Simulation summary

- a-In–Ga–Zn–O with cation ratio In:Ga:Zn = 2:3:1, O atom (bonded to 2 In and 2 Ga at 1.85 to 2.31 Å), defect-free quenched configuration #1: HSE06 on r²SCAN geometries (remark: such values missed their lab check; a learned potential made the glass) quadrupole coupling C_Q of ¹⁷O -2.47 MHz
- clean molybdenum (110) surface, ordered monolayer of the alkyne C10H18 (R-C≡CH → RCC* + ½ H2, R = octyl): r²SCAN+rVV10 on rev-vdW-DF2 geometries (remark: not checked against measurements; a small difference, which magnifies errors) reaction energy per added molecule (on going from 3.58 to 4.09 per nm², negative if favourable) -3.4 eV, reaction energy per added molecule (on going from 4.09 to 4.77 per nm², negative if favourable) -4.2 eV